First-principles data

formula	case	functional	remark	⟨ICOHP⟩ of S–Zr bonds, added S bound to 2 Zr [eV]	ICOBI bond index of the S–Zr bonds, averaged over added S with Zr coordination number 2
bare ZrN(100) following sulfur adsorption, 2.4 × 10¹⁴ cm⁻² S added	0.84 nm² slab cell	r²SCAN+rVV10	from a provisional projection	-4.13	0.87